First-principles data

With DFT-r2SCAN, we obtain for MgSn(BO3)2 (R-3) a mass density of 4.51 g/cc, an energy above the convex hull of competing phases of -22 meV per atom and a cohesive energy Ec of 5.95 eV per atom. With r2SCAN+rVV10, we obtain for trigonal Bi8Se7 (P-3m1, #164) a mass density of 8.12 g/cc, an energy above the convex hull of competing phases of 6 meV per atom, a cohesive energy Ec of 2.95 eV per atom and a total density of states (TDOS) at EF of 0.06 per eV per atom.